Simulation summary

Calculations on Zn₄Hg₄Se₅S₃ (P1) with DFT-r2SCAN yield a formation energy per atom of -0.56 eV atom⁻¹.
Calculations on Ag₃K₃P₂ (R3̄m) with DFT (LDA) yield a formation energy per atom of -0.35 eV atom⁻¹.
Calculations on WSnS₄ (Cm) with SCAN+rVV10 yield a formation energy per atom of -0.35 eV atom⁻¹.
Calculations on VTi3C2Si2 (Pmm2) with SevenNet-l3i5 (machine-learned potential) yield a formation energy per atom of -0.41 eV atom⁻¹.
With DFT-r2SCAN, we obtain for InB₅P₄As₂ (P3m1) a formation energy per atom of -0.24 eV atom⁻¹.
Calculations on Ga₂CaSi₂ (P3̄m1) with AM05 yield a formation energy per atom of -0.23 eV atom⁻¹.
Calculations on BeCdSSe (Pmc21) with PET-OMAD-S (machine-learned potential) yield a formation energy per atom of -0.74 eV atom⁻¹.
With r²SCAN+D4, we obtain for In₄AsSb₃ (Pmm2) a formation energy per atom of -0.25 eV atom⁻¹.
With PET-OMAD-S+D3(BJ) (machine-learned potential), we obtain for Cd₃ZnTe₄ (P3m1) a formation energy per atom of -0.27 eV atom⁻¹.
Calculations on wolframite-type MgMoO4 (P2/c) with TM yield a formation energy per atom of -2.35 eV atom⁻¹. Experiment gives MgMoO4 (C2/m) a formation enthalpy of -329.9 kcal/mol (298 K).
With SG4, we obtain for MgTiCuIn (P4mm) a formation energy per atom of -0.11 eV atom⁻¹.
With DFT-r2SCAN, we obtain for InAl7As5Bi3 (R3m) a formation energy per atom of -0.31 eV atom⁻¹.
With optPBE-vdW, we obtain for Ti₂MoZrSi₄ (Pm) a formation energy per atom of -0.58 eV atom⁻¹.
With vdW-DF, we obtain for sulvanite Cu3NbS4 (P-43m) a formation energy per atom of -0.79 eV atom⁻¹.
Calculations on VCuAu₂Te₄ (P4̄2m) with DFT-r2SCAN yield a formation energy per atom of -0.24 eV atom⁻¹.
Calculations on In₃WTi₄ (P4/mmm) with TPSS (remark: doubtful: it includes the strain energy of another functional's geometry) yield a formation energy per atom of -0.16 eV atom⁻¹.
Calculations on BaSr2Ca2O5 (C2/m) with r²SCAN+D3(BJ)-ATM (remark: doubtful: it includes the strain energy of another functional's geometry) yield a formation energy per atom of -3.03 eV atom⁻¹.
Calculations on LiCa2AgBr6 (R3) with DFT-r2SCAN yield a formation energy per atom of -1.92 eV atom⁻¹.
Calculations on AlRuBiLaO₆ (R3) with DFT-r2SCAN yield a formation energy per atom of -2.30 eV atom⁻¹.
Calculations on SnSi5P8 (Pm) with PET-MAD-S 1.6 (machine-learned potential) (remark: doubtful: the cells may differ in a second way, such as a distortion that only some of them made, so their differences needn't come from the stated change) yield a formation energy per atom of -0.08 eV atom⁻¹.
Calculations on HfN (P-62m) with DFT-r2SCAN (remark: doubtful) yield a formation energy per atom of -1.64 eV atom⁻¹. In experiments on HfN (Fm-3m), the formation enthalpy is -369.3 kJ/mol, or -1.914 eV/atom (298 K).
Calculations on ZrYBa₂O₆ (C2/m) with MACE-MPA-0 (machine-learned potential) yield a formation energy per atom of -3.13 eV atom⁻¹.
With vdW-DF3-opt2, we obtain for Y₄GaInN₆ (Cm) a formation energy per atom of -1.20 eV atom⁻¹.
With r²SCAN+rVV10, we obtain for ZnGeAs₂ (zinc germanium arsenide) (Pna2₁) a formation energy per atom of -0.20 eV atom⁻¹. When ZnGeAs2 (I-42d) is measured, the formation enthalpy is -73.2 kJ/mol.